DFT results

* AcSF in P4/nmm, vacancy on the sulfur sublattice (VS), under the most favorable growth conditions for the defect: r2SCAN with HSE06 band edges (remark: further charges may be stable) E_f(q = +2, E_F = E_VBM) -4.71 eV, E_f(q = +1, E_F = E_VBM) -2.25 eV
* Cd3SeS2 in Fdd2, nitrogen incorporated on the selenium sublattice (NSe), under the most favorable growth conditions for the defect: r2SCAN+rVV10 with HSE06 band edges (remark: further charges may be stable) E_f(q = +1, E_F = E_VBM) 4.01 eV, E_f(q = 0, E_F = E_VBM) 3.49 eV, E_f(q = -1, E_F = E_VBM) 3.95 eV
* CdRbCl3 in Pnma, barium incorporated on the rubidium sublattice (BaRb), under the most favorable growth conditions for the defect: r2SCAN+rVV10 with HSE06 band edges (remark: further charges may be stable) E_f(q = +1, E_F = E_VBM) -3.13 eV, E_f(q = 0, E_F = E_VBM) 1.00 eV, E_f(q = -1, E_F = E_VBM) 6.36 eV
* BeCd3Te4 in I-42m, aluminum incorporated on the beryllium sublattice (AlBe), under the most favorable growth conditions for the defect: r2SCAN+rVV10 with HSE06 band edges E_f(q = +1, E_F = E_VBM) -1.04 eV, E_f(q = 0, E_F = E_VBM) 1.01 eV, E_f(q = -1, E_F = E_VBM) 3.29 eV
* SnHgCu2Se3S in Cm, vacancy on the selenium sublattice (VSe), 4b lattice site, (x, y, z) = (0.14, 0.24, 0.77), growth limit where this defect forms most easily: r2SCAN with HSE06 band edges E_f(q = 0, E_F = E_VBM) 0.81 eV, E_f(q = -2, E_F = E_VBM) 2.59 eV
* CuAu-ordered AlCuS2, aluminum self-interstitial (Al_i), under the most favorable growth conditions for the defect: r2SCAN with HSE06 band edges E_f(q = -3, E_F = E_VBM) 13.70 eV
* beta-SiC, tungsten incorporated on the carbon sublattice (WC), under the most favorable growth conditions for the defect: r2SCAN with HSE06 band edges (remark: further charges may be stable) E_f(q = +3, E_F = E_VBM) 5.91 eV, E_f(q = +2, E_F = E_VBM) 5.88 eV, E_f(q = +1, E_F = E_VBM) 7.11 eV
* Pd2La2O5 in P42/m, oxygen self-interstitial (O_i), under the most favorable growth conditions for the defect: r2SCAN with HSE06 band edges (remark: further charges may be stable) E_f(q = 0, E_F = E_VBM) 1.67 eV, E_f(q = -1, E_F = E_VBM) 3.50 eV, E_f(q = -2, E_F = E_VBM) 6.10 eV
* CaSiN2 in Pbca, lanthanum incorporated on the calcium sublattice (LaCa), Wyckoff 8c, x = 0.15, y = 0.23, z = 0.19, in the chemical potential limit that most favors the defect: r2SCAN with HSE06 band edges (remark: further charges may be stable) E_f(q = +1, E_F = E_VBM) -2.13 eV, E_f(q = -1, E_F = E_VBM) 6.38 eV
* MgCaSi in Pnma, phosphorus incorporated on the silicon sublattice (PSi), under the most favorable growth conditions for the defect: r2SCAN with HSE06 band edges E_f(q = +1, E_F = E_VBM) 0.17 eV, E_f(q = 0, E_F = E_VBM) 0.45 eV
* Ca3AsCl3 in Pm-3m, As vacancy, in the growth that favours it most: r2SCAN+rVV10 with HSE06 band edges (remark: further charges may be stable) E_f(q = +3, E_F = E_VBM) -0.88 eV, E_f(q = +2, E_F = E_VBM) -1.77 eV, E_f(q = +1, E_F = E_VBM) -1.29 eV
* ZnZrNb2O8 in P2, N on O's site, site 2e at 0.28 0.8 0.81, in the growth that favours it most: r2SCAN with HSE06 band edges (remark: further charges may be stable) E_f(q = +3, E_F = E_VBM) -3.01 eV, E_f(q = +2, E_F = E_VBM) -1.16 eV, E_f(q = +1, E_F = E_VBM) 0.58 eV, E_f(q = 0, E_F = E_VBM) 2.48 eV, E_f(q = -1, E_F = E_VBM) 4.54 eV